First-principles data

| crystal | space group | system | method | remark | result |
|---|---|---|---|---|---|
| AgIn3Sn2S8 | R3m | Br substituting for S (next to 1 Ag, 2 In and 1 Sn), 1 in 16 | v2-sregTM | doubtful: the average over energy may be far from the value at the Fermi level itself, and can even change the other way | density of states N(E) averaged over approximately E$_{F}$ ± 0.4 eV 0.071 states/eV per atom |
| WNb$_{6}$CN$_{6}$ | P3m1, No. 156 | tantalum atom occupying a niobium lattice site (site 2 of 6), with 5.56% tantalum | HSE06 | - | density of states N(E) averaged over approximately E$_{F}$ ± 0.4 eV 0.089 states/eV per atom |
| Sc$_{3}$As$_{2}$Te | I4/mmm, No. 139 | neutral tellurium-on-arsenic antisite defect, 30-site supercell | BEEF-vdW | - | density of states N(E) averaged over approximately E$_{F}$ ± 0.4 eV 0.416 states/eV per atom |
| Fe6Co2PtNi | P4mm | Mn substituting for Fe (next to 4 Fe and 4 Ni), 8.33% Mn | PBEsol | - | density of states N(E) averaged over approximately E$_{F}$ ± 0.4 eV 0.936 states/eV per atom; spin polarization around the Fermi energy -29.61 %; net magnetic moment of the simulation cell (spin only) 40.4 μ_B; largest local spin magnetic moment μ$_{spin}$ 2.917 μ_B |
| T′-type La326 | - | - | r2SCAN+rVV10 | - | density of states N(E) averaged over approximately E$_{F}$ ± 0.4 eV 0.194 states/eV per atom |
| Sc$_{6}$GeTe$_{5}$ | C2/m, No. 12 | - | SOGGA | - | density of states N(E) averaged over approximately E$_{F}$ ± 0.4 eV 0.568 states/eV per atom |
| GaZnBa | P-6m2, No. 187 | neutral gallium interstitial, 24-site supercell | r2SCAN | - | density of states N(E) averaged over approximately E$_{F}$ ± 0.4 eV 0.669 states/eV per atom |
| ZnTi$_{2}$Sb$_{3}$ | P-4m2, No. 115 | neutral zinc-on-antimony antisite defect (5-fold site), 24-site supercell | PBEsol | - | density of states N(E) averaged over approximately E$_{F}$ ± 0.4 eV 0.707 states/eV per atom |
| LaY2In3 | P4/mmm | - | BEEF-vdW | - | density of states N(E) averaged over approximately E$_{F}$ ± 0.4 eV 0.682 states/eV per atom |
| Ni$_{4}$TiHf | F-43m, No. 216 | neutral vacancy on the nickel sublattice, 24-site supercell | r2SCAN | - | density of states N(E) averaged over approximately E$_{F}$ ± 0.4 eV 0.996 states/eV per atom |
| GaPd$_{2}$Sr | P6$_{3}$/mmc, No. 194 | - | HSE06 | - | density of states N(E) averaged over approximately E$_{F}$ ± 0.4 eV 0.390 states/eV per atom |
| GaSn2As | I-42d | - | r2SCAN | - | density of states N(E) averaged over approximately E$_{F}$ ± 0.4 eV 0.052 states/eV per atom; VRH shear modulus G 29.98 GPa; polycrystalline Young's modulus (Hill) 75.16 GPa; C11 78.09 GPa; C12 37.89 GPa; C13 36.54 GPa |
| AlCuPt$_{2}$ | P4/mmm, No. 123 | gold atom occupying a copper lattice site, 1 out of 8 | PBEsol | - | density of states N(E) averaged over approximately E$_{F}$ ± 0.4 eV 0.212 states/eV per atom |
| Y2CuZnAs2O2 | P-4m2 | neutral Zn vacancy, 32-atom cell | r2SCAN+SOC | - | density of states N(E) averaged over approximately E$_{F}$ ± 0.4 eV 0.292 states/eV per atom |
| ZnPt$_{2}$MgBa | I-4m2, No. 119 | iridium atom occupying a platinum lattice site, 1 out of 10 | PBEsol | - | density of states N(E) averaged over approximately E$_{F}$ ± 0.4 eV 0.363 states/eV per atom |
| Hf$_{4}$CN$_{3}$ | C2/m, No. 12 | neutral nitrogen-on-carbon antisite defect, 48-site supercell | HSE06 | - | density of states N(E) averaged over approximately E$_{F}$ ± 0.4 eV 0.227 states/eV per atom |